compound  functional  remark  result
Si0.9375Sn0.0625/Si0.71875Ge0.28125 on Si(001)  HSE06 + spin-orbit coupling  -  electron barrier from the first layer into the second 0.110 eV; hole barrier from the first layer into the second -0.041 eV; calculated first layer's gap 0.846 eV; calculated second layer's gap 0.915 eV
CrFe/a-Al$_{2}$O$_{3}$ gate stack  r²SCAN  a learned potential made the glass; this method failed a lab check: effective work function on HfO₂  effective work function 4.223 eV
Ir(111) on CaMoO4(001) (scheelite structure)  r2SCAN+rVV10  -  spacing 2.12 Å
film of Al$_{3}$Sc(111) on Nb-terminated NbB$_{2}$(0001)  r2SCAN+rVV10  -  spacing 2.31 Å